{"formula": "Sr-Zn-In-Ga compound SrZn2InGa", "sg": "I4mm", "xc": "BEEF-vdW", "remark": "doubtful: it includes the strain energy of another functional's geometry", "heat of formation [eV atom⁻¹]": -0.3}
{"formula": "Al2InAs2Sb", "sg": "P3m1", "case": "Zn dopant on an In site (Zn_In) (next to 1 As and 3 Sb), 1 of 8 replaced", "xc": "LDA", "remark": "doubtful: it includes the strain energy of another functional's geometry", "substitutional energy [eV]": -0.4}
{"formula": "Sc-Zr-Zn compound ScZr2Zn5", "sg": "I4/mmm", "case": "(100) facet, 8.9-Å-thick slab", "xc": "HSE06", "calculated bandgap [eV]": 0.0}
{"formula": "tin germanide (SnGe5)", "sg": "P2_1/m", "case": "(010) facet, 6.2 Å thick hydrogen-passivated film", "xc": "PBEsol", "ionization potential (IP) [eV]": 4.6}